Calculated properties

the Sc-Zn compound ScZn₅ (space group P6/mmm, no. 191) was studied in MACE-MPA-0 (machine-learned potential), where its bulk modulus B0 equals 80 GPa.
the mercury rhenium oxide Hg₂Re₂O₇ (space group Fd3̄m, no. 227) was studied in PET-OMat-S (machine-learned potential), where its bulk modulus B0 equals 173 GPa.
Within r²SCAN, the scandium gallium hydride Sc₃GaH₁₂ (space group R3̄m, no. 166) is found to have a bulk modulus B0 of 28 GPa.
Within GFN1-xTB (tight binding), ordered Ga₀.₅Al₀.₅As (space group P3m1, no. 156) is found to have a bulk modulus B0 of 61 GPa.
InAl₂BSb₄ (space group R3m, no. 160) was studied in PET-MAD-S 1.6 (machine-learned potential), where its bulk modulus B0 equals 53 GPa.
Within GGA-PBE, GaAlPSb (space group P3m1, no. 156) is found to have a bulk modulus B0 of 55 GPa.
PbSi₃Ge₄ (space group Amm2, no. 38) was studied in PET-OMat-S+D3(BJ) (machine-learned potential), where its bulk modulus B0 equals 57 GPa.
Within PET-OMat-S (machine-learned potential), tr6-CaGe₂ is found to have a bulk modulus B0 of 49 GPa.